Crystal; Symmetry; Theory; Average volume per atom [Å3/atom]
monoclinic Zn₃BaO₄; No. 4; r²SCAN; 14
SnGe2Si; Pca21; r²SCAN; 25
monoclinic UAu₂Te₆; No. 12; r2SCAN+rVV10; 28
CuSnO3; Ibca; r2SCANh; 11